First-principles data

At the DFT-PBE level, AgRhRu2 (P3m1) shows a DOS within ~0.2 eV of EF of 1.087 states/eV per atom and an average Fermi velocity of 3.972 10⁵ m/s.
At the DFT-PBE level, rock-salt HfC (Fm-3m) (-1% biaxial strain in the (110) plane) shows a DOS within ~0.2 eV of EF of 0.142 states/eV per atom, a ħω_p (directional average) of 3.492 eV, a product of resistivity and electron mean free path, averaged over directions of 28.07 10⁻¹⁶ Ω m², a strain energy of 4.338 meV/atom and an average in-plane stress (σxx + σyy)/2 (tensile > 0) of -5.591 GPa.
At the DFT-PBE level, gray tin (elemental tin) (under 2 GPa) shows a DOS within ~0.2 eV of EF of 0.060 states/eV per atom.
At the DFT-r2SCAN level, α-Ta2C (P-3m1) (-3.6% biaxial strain in the (0001) plane, other dimensions held) shows a DOS within ~0.2 eV of EF of 0.211 states/eV per atom, a ħω_p (directional average) of 4.047 eV, an in-plane Drude plasma frequency of 3.996 eV, a Drude plasma frequency for light polarized along c of 4.147 eV, a product of resistivity and electron mean free path, averaged over directions of 20.38 10⁻¹⁶ Ω m² and an ab-plane ρ × λ of 20.71 10⁻¹⁶ Ω m².